First-principles data

Formula & Space group & System & Theory & Result & observed \\
\hline
tetragonal Heusler FeRh2Sn & - & - & PBE & volume per atom 15.2 Å3/atom & - \\
chalcopyrite ZnGeP2 & I-42d & on the r2SCAN+rVV10 structure & r²SCAN & electronic dielectric constant 10.5 & electronic permittivity 10.07 (chalcopyrite) \\